- YGaSnSi (#123): HSE06 hybrid DFT bulk modulus K 71 GPa
- PdNi$_2$ (#12): EAM (force field) bulk modulus K 148 GPa
- Ti$_2$Rh$_2$ZnGa (#12): MACE-MPA-0 (machine-learned potential) bulk modulus K 160 GPa
- Ru$_3$Ge (#221): r2SCAN meta-GGA bulk modulus K 202 GPa
- Ti$_2$SnP (#194): PET-OMat-S (machine-learned potential) bulk modulus K 105 GPa
- GaNbO$_4$ (#30): PET-OMat-S (machine-learned potential) bulk modulus K 171 GPa
- TiMnCoGa (#216): DFT (PBEsol) bulk modulus K 202 GPa
- Na$_3$Mg$_4$Y (#123): SevenNet-l3i5 (machine-learned potential) bulk modulus K 19 GPa
- MgTi$_4$Co$_5$ (#123): SevenNet-0 (machine-learned potential) bulk modulus K 146 GPa
- TaCo$_5$Al$_4$ (#123): PET-OMat-S (machine-learned potential) bulk modulus K 183 GPa
- Sc$_4$ZrTaCo$_6$ (#139): DFT (PBEsol) bulk modulus K 135 GPa
- AuAlS$_2$ (#84): DFT (PBEsol) (remark: doubtful: it relaxed to a cell whose proportions differ from the given one's by over 8%) bulk modulus K 13 GPa
- F (#14): rev-vdW-DF2 bulk modulus K 6 GPa
- Mg2HgCdTe4 (P3m1): DFT (PBEsol) bulk modulus K 39 GPa
- Ta2HfGe3C6 (P3m1): DFT (PBEsol) bulk modulus K 179 GPa
- AuPbSeF (#129), at the lattice parameters of AgPbSeF: r2SCAN meta-GGA bulk modulus K 66 GPa
- Mo4AgGeC2 (P-6m2): MACE-MPA-0 (machine-learned potential) bulk modulus K 175 GPa
- HfNi4Au (F-43m): DFT (PBEsol) bulk modulus K 216 GPa
- ZnWN$_2$ (#194): r2SCAN meta-GGA bulk modulus K 289 GPa
- NiAgCu$_2$ (#10): DFT-LDA bulk modulus K 187 GPa
- TaTiMo$_5$Pd (#71): PET-OMat-S (machine-learned potential) bulk modulus K 210 GPa
- Zr$_5$Au$_3$ (#123): MACE-MPA-0 (machine-learned potential) bulk modulus K 123 GPa
- PtPd$_3$Co$_4$ (#139): EAM (force field) bulk modulus K 204 GPa
- AlMo$_5$W$_3$ (#44): EAM (force field) bulk modulus K 261 GPa
- C$_6$H$_4$BCl$_3$N$_2$S (#12): rVV10 bulk modulus K 14 GPa
- SrLuFe$_2$O$_5$ (#123): PET-OMat-S (machine-learned potential) bulk modulus K 120 GPa
- TaNb2W5 (Amm2): PET-MAD-S 1.6 (machine-learned potential) bulk modulus K 188 GPa
- Mg$_4$ZrTaFe$_2$Rh$_8$ (#139): PET-OMat-S (machine-learned potential) bulk modulus K 161 GPa
- MgIn$_2$GeN$_4$ (#121): r2SCAN meta-GGA bulk modulus K 149 GPa
- Ti2MnIr2PdAl2 (P-4m2): MACE-MPA-0 (machine-learned potential) bulk modulus K 175 GPa
- RbCrSe$_2$O$_8$ (#147): CHGNet 0.3.0 (machine-learned potential) bulk modulus K 22 GPa
- Ta$_3$Mo$_5$ (#123): HSE12s bulk modulus K 262 GPa